Sc6GeSe2S3 (space group C2/m), (010) surface, 5.6 Å film; HSEsol (remark: doubtful: it includes the strain energy of another functional's geometry); surface energy per unit area: 1.02 J m-2
tetragonal Fe4Pd5(110) surface (space group No. 139), 11.3 Å thin film; PET-OMat-S (machine-learned potential); surface energy per unit area: 1.99 J m-2
hexagonal TaRuGe(11-20) surface (space group No. 187), 10.6 Å thin film; HSE06 (remark: doubtful: it includes the strain energy of another functional's geometry); surface energy per unit area: 2.56 J m-2
rhombohedral Ru4Ir(10-11) surface (space group No. 166), 4.6 Å thin film; PET-MAD-S 1.6 (machine-learned potential); surface energy per unit area: 2.93 J m-2